monoclinic ordered Sc0.5In0.125Al0.125Ga0.25N (space group P2/m) / PBE (remark: doubtful: it includes the strain energy of another functional's geometry) / enthalpy of mixing ΔH_mix from the P2/m end members Sc4InAl3N8 and Sc4InGa3N8 2.575 meV per atom